[optB88-vdW] trigonal RuNiCu9Al (P3m1, #156), neutral point defect Vac_Cu (next to 8 Cu), 36-atom cell: density of states within about 0.4 eV of the Fermi level = 0.640 states/eV per atom
[r²SCAN] (101) tetragonal AuAg2S2 surface (I4/mmm, #139), 10.8 Å film: density of states within about 0.2 eV of the Fermi level = 0.280 states/eV per atom